Calculated properties

PBEsol at r2SCAN's lattice gives the sodium–hydrogen complex (Na_Cu–Hᵢ) in cuprite (cuprous oxide) (defect charge +1, C1 point symmetry) (remark: the structure may be metastable in r2SCAN) a hydrogen–oxygen bond distance in the defect center of 1.002 angstrom.